Simulation summary

Formula, Space group, System, Functional, AMSET thermopower at 900 K for 10¹⁹ cm⁻³ hole doping [μV K⁻¹], AMSET-calculated p-type power factor maximized over carrier concentration at 900 K [μW/(cm K²)], "(S²σ)_max for hole doping along the highest-PF axis (AMSET, T = 900 K) [μW/(cm K²)]", AMSET peak σS² along the most favorable axis divided by σS² along the least favorable axis at equal p-type doping and 900 K, "ZT_max (p-type, T = 900 K, κph assumed)"
Ca2PbSnTe4, "R-3m, rhombohedral", "temperature: 900, bands: hse06, carriers: holes, doping: 19", "AMSET without the carriers' screening of phonons (r2SCAN's bands fitted to HSE06's, with spin-orbit coupling)", 297, 1.6, 2.3, 12.0, 0.13
TlTeI3, "P21/c, monoclinic", "temperature: 900, bands: hse06, carriers: holes, doping: 19", "AMSET without the carriers' screening of phonons (r2SCAN's bands fitted to HSE06's, with spin-orbit coupling)", 497, 1.4, 3.7, 37.8, 0.12
Ga2MoO6, "P42/mnm, tetragonal", "temperature: 900, bands: hse06, carriers: holes, doping: 19", "AMSET without the carriers' screening of phonons (r2SCAN's bands fitted to HSE06's, with spin-orbit coupling)", 489, 2.5, 2.9, 1.8, 0.19
Ag2CdSiTe4, "I-42m, tetragonal", "temperature: 900, bands: hse06, carriers: holes, doping: 19", "AMSET without the carriers' screening of phonons (r2SCAN's bands fitted to HSE06's, with spin-orbit coupling)", 424, 16.4, 18.0, 1.4, 0.88